Computed values

hydroxylated monoclinic HfO2(-111), with 2.3 terminal OH, 2.3 bridging OH and 2.3 H2O per nm², surface Hf atom (bonded to 6 O, and to C of the adsorbate; 2.0 Å below the adsorbate-free surface's top heavy atom) beside intact adsorbed hexafluoroacetylacetone (enol), coverage 0.76 per nm² by r2SCAN+rVV10 (remark: at best metastable, as a reacted form is lower; a bond of the surface opens) → Hf-O bond length (min) 2.04 Å, max. Hf-O bond distance 2.20 Å, length of the Hf-C bond to the adsorbed species 2.57 Å